Calculated properties

ordered AgAlS0.5Se1.5 (space group C2, monoclinic) was studied in optB86b-vdW, where its calculated largest gap near EF equals 1.396 eV and its calculated energy of the lowest unoccupied state relative to the highest occupied state equals 1.396 eV.

A Nb_V center in InVO4-V (1 in 4) was studied in hybrid DFT (HSE06), where its calculated largest gap near EF equals 3.335 eV and its calculated energy of the lowest unoccupied state relative to the highest occupied state equals 3.335 eV.

Experiment gives Ba2MgSi2O7 (phase not stated) a band gap of 7.44 eV (approximate, host of Eu-doped phosphor, photoluminescence excitation). Ba2MgSi2O7 (space group P-421m) was studied in PBEsol+D3, where its calculated largest gap near EF equals 4.499 eV and its calculated energy of the lowest unoccupied state relative to the highest occupied state equals 4.499 eV.

Within rev-vdW-DF2, Bi substituting for Te in ZrTe2S6 (space group C2/m) (1 in 6) is found to have a calculated largest gap near EF of 0.945 eV and a calculated energy of the lowest unoccupied state relative to the highest occupied state of 0.000 eV.

ordered GaSe0.25S0.75 (space group P-6m2, hexagonal) was studied in DFT-LDA, where its calculated largest gap near EF equals 1.234 eV and its calculated energy of the lowest unoccupied state relative to the highest occupied state equals 1.234 eV.

In experiments on SiC (P63mc), the band gap is 2.86 eV (α (mainly 6H), 298 K). moissanite-6H (SiC) was studied in SCAN+rVV10, where its calculated largest gap near EF equals 2.362 eV and its calculated energy of the lowest unoccupied state relative to the highest occupied state equals 2.362 eV.

Within HISS, a neutral Li vacancy (site 2 of 3) in Li5CuO4 (space group C2/m) (40-atom cell) is found to have a calculated largest gap near EF of 2.208 eV, a total spin magnetic moment of the cell of 1 Bohr magnetons and a highest spin magnetic moment among all atomic sites of 0.290 Bohr magnetons.

A Be_Ga center (site 2 of 3) in InGa5PAs5 (space group P2, monoclinic) (1 in 10) was studied in DFT (PBEsol), where its calculated largest gap near EF equals 0.647 eV and its calculated energy of the lowest unoccupied state relative to the highest occupied state equals 0.000 eV.

An Au_Cu center in CaCu2O4 (space group I41/a, tetragonal) (1 in 8) was studied in hybrid DFT (HSE06), where its calculated largest gap near EF equals 1.975 eV and its calculated energy of the lowest unoccupied state relative to the highest occupied state equals 1.975 eV.

Within hybrid DFT (HSE06), Cs2SrMgBr6 (space group Fm-3m) is found to have a calculated largest gap near EF of 5.221 eV and a calculated energy of the lowest unoccupied state relative to the highest occupied state of 5.221 eV.

Hf2ZrSn2S10 (space group Cm, monoclinic) was studied in HSE06+D3(BJ), where its calculated largest gap near EF equals 1.323 eV and its calculated energy of the lowest unoccupied state relative to the highest occupied state equals 1.323 eV.

Within hybrid DFT (HSE06), a Tl_Ge center in TiRuFeGe (space group F-43m, cubic) (1 in 8) is found to have a calculated largest gap near EF of 1.136 eV and a calculated energy of the lowest unoccupied state relative to the highest occupied state of 0.000 eV.